PBEsol predicts that the (110) surface of TaRuCoZn intermetallic [F$\bar{4}$3m] (12.7-Å-thick slab) has a work function of 4.72 eV. r2SCAN+D3(BJ) predicts that the (10$\bar{1}$0) surface of Hf$_{5}$In intermetallic [P$\bar{6}$2m] (14.1-Å-thick slab) has a work function of 3.19 eV. SOGGA gives the (110) surface of Sc$_{2}$AgGa intermetallic [P4/mmm] (7.0-Å-thick slab) a work function of 3.69 eV. LDA gives the (111) surface of VRh3 [Pm-3m] (8.7 Å film) a work function of 5.33 eV.